crystal & symmetry & system & theory & net moment [μB/atom] \\
\hline
HoIn2O4Cl & P4/mmm & at the lattice parameters of HoBi2O4Cl & hybrid DFT (HSE06) & 0.50 \\